Calculated properties

| crystal | space group | functional | result | measured |
|---|---|---|---|---|
| Cu2Pt(NH3)2(CN)6 | P-3m1 | r²SCAN+rVV10 | m_h* (ab plane) 42 mₑ; m_h* along c 3.2 mₑ | - |
| Na2LiPaS4 | P2/m | r²SCAN | hole effective mass at 13° from [10−1] 1.0 mₑ; hole effective mass at 10° from [101] 2.4 mₑ; hole effective mass along the b axis 3.6 mₑ | - |
| Rb4In2S5 (rubidium indium sulfide) | P-1, no. 2 | r²SCAN+rVV10 | hole effective mass m_h* at 8° from the (100) normal 3.0 mₑ; m_h* (8° from c) 12 mₑ | - |
| Fr2AuAs (francium gold arsenide) | Cmcm, no. 63 | r²SCAN+rVV10 | a-axis hole effective mass 0.50 mₑ; m_h* along c 1.0 mₑ; hole effective mass along the b axis 2.3 mₑ | - |
| C4H6N8O8 | P21, no. 4 | r²SCAN+rVV10 | hole effective mass along the b axis 3.4 mₑ; hole effective mass at 9° from [101] 11 mₑ; hole effective mass at 9° from [10−1] 30 mₑ | - |
| CdSe (cadmium(II) selenide) | Pmmn, no. 59 | r²SCAN+rVV10 | a-axis hole effective mass 0.25 mₑ; m_h* along c 1.2 mₑ; hole effective mass along the b axis 2.8 mₑ | CdSe (hexagonal (C6v), P63mc): hole mass = 1.1 m_e (single crystal, along c, A band); CdSe (wurtzite, P63mc): hole mass = 0.45 m_e (in the basal plane, A valence band) |
| MgNiAl4O8 | R3m | r²SCAN+U | m_h* (ab plane) 7.3 mₑ; m_h* along c 31 mₑ | - |
| Ca4SnSe5 (calcium tin selenide) | C2/m, no. 12 | r²SCAN+rVV10 | hole effective mass at 15° from [101] 1.3 mₑ; hole effective mass at 4° from [10−1] 2.2 mₑ; hole effective mass along the b axis 2.6 mₑ | - |
| NaBiCd2F8 | I4/mmm | r²SCAN | m_h* (ab plane) 2.7 mₑ; m_h* along c 33 mₑ | - |
| CdBr2 (cadmium dibromide) | P63mc, no. 186 | r²SCAN+rVV10 | m_h* (ab plane) 3.1 mₑ; m_h* along c 2.6 mₑ | - |
| Ca3LaRhO6 (calcium lanthanum rhodium oxide) | R-3c, no. 167 | r²SCAN | m_h* (ab plane) 3.8 mₑ; m_h* along c 2.6 mₑ | - |
| Hf2Ru3Sb2 | R3m | r²SCAN | m_h* (ab plane) 0.41 mₑ; m_h* along c 0.36 mₑ | - |
| Tl2Sr2US6 (thallium strontium uranium sulfide) | C2/m, no. 12 | r²SCAN+rVV10 | m_h* (3° from c) 0.72 mₑ; hole effective mass along the b axis 1.5 mₑ; hole effective mass m_h* at 3° from the (100) normal 3.2 mₑ | - |
| CsWCl6 (cesium hexachlorotungstate(V)) | C2/c, no. 15 | r²SCAN+U+rVV10 | a-axis hole effective mass 4.8 mₑ; hole effective mass along the b axis 8.6 mₑ | - |
| Pb4Te3S | P4/mmm, no. 123 | r²SCAN+rVV10 | m_h* (ab plane) 0.18 mₑ; m_h* along c 0.22 mₑ | - |
| C12H12N2O5SZn | P-1 | r²SCAN+rVV10 | a-axis hole effective mass 49 mₑ | - |